Calculated properties

With RPA@r2SCAN, we obtain for MgFeO2 in P4/mmm (remark: doubtful: the run may have ended in a false, metastable or unconverged electronic or spin state) an E_f of -2.19 eV atom⁻¹. With MACE-MPA-0 (machine-learned potential), we obtain for Cu4SSeTe2 in P3m1 (+2% biaxial strain in the (10-10) plane) a softest optical mode frequency at q = 0 (negative if unstable) of 33.23 cm⁻¹. With MN15, we obtain for Ca2BiBr (calcium bismuth bromide) in R-3m a calculated Eg of 1.79 eV. With DFT (LDA), we obtain for BGa4InP6 in P3m1 (remark: doubtful: it includes the strain energy of another functional's geometry) an E_f of -0.21 eV atom⁻¹. Calculations on Ga4AlP4As in Imm2 (-0.8% biaxial strain in the (010) plane) with DD-r2SCANH yield a calculated Eg of 2.20 eV. Calculations on AcScTeO6 in P312 (-1% uniaxial strain along [0001]) with MACE-MPA-0+D3(BJ) (machine-learned potential) yield a mean atomic volume of 14.6 Å3/atom. Calculations on wurtz-stannite Cu2S4SiZn with DFT-HSE06 yield a calculated Eg of 2.71 eV. Measurements on it find a band gap of 3.25 eV (orthorhombic, wurtzite-derived). Calculations on V3Mo3Sb2 in R32 with rVV10 yield a density of states within about 0.2 eV of the Fermi energy of 0.685 states/eV per atom. Calculations on intermetallic AlScGa in P63/mmc with DFT (LDA) yield a density of states within about 0.2 eV of the Fermi energy of 0.698 states/eV per atom. Calculations on LiIr2 in Fd-3m with PBEsol+SOC yield a density of states within about 0.2 eV of the Fermi energy of 1.003 states/eV per atom. Calculations on HgSe3Te2Zn4 in R3m with DFT-HSE06 yield a calculated Eg of 0.37 eV. With DFT (LDA), we obtain for FLaTe in P-6m2 a calculated lowest direct bandgap of 0.447 eV.